Simulation summary

cubic Sc3AlO (Pm-3m, no. 221)
functional: r²SCAN+rVV10
elongation of the Wulff shape: 1
equilibrium crystal shape (ECS) flatness: 1
area fraction of the dominant facet family in the Wulff shape: 47 %
average surface energy of the equilibrium crystal shape: 1.574 J/m^2
ΔEf (5 nm particle): -1.388 eV atom⁻¹
Wulff shape sphericity Ψ: 0.94

orthorhombic perovskite NdScO3
functional: r²SCAN+rVV10
elongation of the Wulff shape: 1.04
equilibrium crystal shape (ECS) flatness: 1.02
area fraction of the dominant facet family in the Wulff shape: 60 %
average surface energy of the equilibrium crystal shape: 1.60 J/m^2
ΔEf (5 nm particle): -3.690 eV atom⁻¹
Wulff shape sphericity Ψ: 0.93

orthorhombic ZrNb2C3 (Immm, no. 71)
functional: r²SCAN
elongation of the Wulff shape: 1.01
equilibrium crystal shape (ECS) flatness: 1
area fraction of the dominant facet family in the Wulff shape: 67 %
average surface energy of the equilibrium crystal shape: 1.60 J/m^2
ΔEf (5 nm particle): -0.591 eV atom⁻¹
Wulff shape sphericity Ψ: 0.81

tetragonal Hg4Te3Se (P-4m2, no. 115)
functional: r²SCAN+rVV10
elongation of the Wulff shape: 1.04
equilibrium crystal shape (ECS) flatness: 1
area fraction of the dominant facet family in the Wulff shape: 39 %
average surface energy of the equilibrium crystal shape: 0.24 J/m^2
ΔEf (5 nm particle): -0.105 eV atom⁻¹
Wulff shape sphericity Ψ: 0.92

cubic W (Im-3m, no. 229)
functional: r²SCAN
elongation of the Wulff shape: 1
equilibrium crystal shape (ECS) flatness: 1
average surface energy of the equilibrium crystal shape: 3.667 J/m^2
ΔEf (5 nm particle): 0.452 eV atom⁻¹
Wulff shape sphericity Ψ: 0.97
measured: mean surface energy 2.9 J/m² (crystal-vapor)

tetragonal Ir2ZnB2 (I4/mmm, no. 139)
functional: r²SCAN
elongation of the Wulff shape: 1
equilibrium crystal shape (ECS) flatness: 1.071
area fraction of the dominant facet family in the Wulff shape: 95 %
average surface energy of the equilibrium crystal shape: 1.75 J/m^2
ΔEf (5 nm particle): -0.184 eV atom⁻¹
Wulff shape sphericity Ψ: 0.86

triclinic BiTaO4 (P-1, no. 2)
functional: r²SCAN
elongation of the Wulff shape: 1.207
equilibrium crystal shape (ECS) flatness: 1.04
area fraction of the dominant facet family in the Wulff shape: 22 %
average surface energy of the equilibrium crystal shape: 0.79 J/m^2
ΔEf (5 nm particle): -2.329 eV atom⁻¹
Wulff shape sphericity Ψ: 0.91

rhombohedral GdBiTe3 (R3m, no. 160)
functional: r²SCAN+rVV10
elongation of the Wulff shape: 1

orthorhombic Dy3AsSe2 (Immm, no. 71)
functional: r²SCAN+rVV10
elongation of the Wulff shape: 1.01
equilibrium crystal shape (ECS) flatness: 1.02
average surface energy of the equilibrium crystal shape: 0.85 J/m^2
ΔEf (5 nm particle): -1.857 eV atom⁻¹
Wulff shape sphericity Ψ: 0.82

tetragonal ScNb2Al4 (I4/mmm, no. 139)
functional: r²SCAN
elongation of the Wulff shape: 1
equilibrium crystal shape (ECS) flatness: 1.07
area fraction of the dominant facet family in the Wulff shape: 26 %
average surface energy of the equilibrium crystal shape: 1.93 J/m^2
ΔEf (5 nm particle): -0.174 eV atom⁻¹
Wulff shape sphericity Ψ: 0.97

monoclinic Sc3Se2S2 (C2/m, no. 12)
functional: r²SCAN
elongation of the Wulff shape: 1.02
equilibrium crystal shape (ECS) flatness: 1.19
area fraction of the dominant facet family in the Wulff shape: 61 %
average surface energy of the equilibrium crystal shape: 0.509 J/m^2
ΔEf (5 nm particle): -1.997 eV atom⁻¹
Wulff shape sphericity Ψ: 0.83

orthorhombic Sc3CoC4 (Immm, no. 71)
functional: r²SCAN
elongation of the Wulff shape: 1.01
equilibrium crystal shape (ECS) flatness: 1.21
average surface energy of the equilibrium crystal shape: 1.73 J/m^2
ΔEf (5 nm particle): -0.374 eV atom⁻¹
Wulff shape sphericity Ψ: 0.88

rhombohedral InSnO2 (R-3m, no. 166)
functional: r²SCAN+rVV10
remark: with most of the surface rearranged
elongation of the Wulff shape: 1.03
equilibrium crystal shape (ECS) flatness: 1
area fraction of the dominant facet family in the Wulff shape: 66 %
average surface energy of the equilibrium crystal shape: 0.76 J/m^2
ΔEf (5 nm particle): -1.364 eV atom⁻¹
Wulff shape sphericity Ψ: 0.90

tetragonal BiSc2O2 (I4/mmm, no. 139)
functional: r²SCAN+rVV10
elongation of the Wulff shape: 1
equilibrium crystal shape (ECS) flatness: 1.127
area fraction of the dominant facet family in the Wulff shape: 33 %
average surface energy of the equilibrium crystal shape: 1.02 J/m^2
ΔEf (5 nm particle): -2.686 eV atom⁻¹
Wulff shape sphericity Ψ: 0.94

monoclinic ZnNi2O3(O2) (C2/m, no. 12)
functional: r²SCAN
elongation of the Wulff shape: 1.06
equilibrium crystal shape (ECS) flatness: 1.55
area fraction of the dominant facet family in the Wulff shape: 43 %
average surface energy of the equilibrium crystal shape: 0.657 J/m^2
ΔEf (5 nm particle): -0.917 eV atom⁻¹
Wulff shape sphericity Ψ: 0.82

tetragonal TaTe4 (P4/mcc, no. 124)
functional: r²SCAN+rVV10
elongation of the Wulff shape: 1.44
equilibrium crystal shape (ECS) flatness: 1
area fraction of the dominant facet family in the Wulff shape: 45 %
average surface energy of the equilibrium crystal shape: 0.29 J/m^2
ΔEf (5 nm particle): -0.209 eV atom⁻¹
Wulff shape sphericity Ψ: 0.92